Calculated properties

optB88-vdW run on Pt5Cu7 (Cmmm) (remark: doubtful: it includes the strain energy of another functional's geometry) finished: enthalpy of formation = -0.1 eV atom⁻¹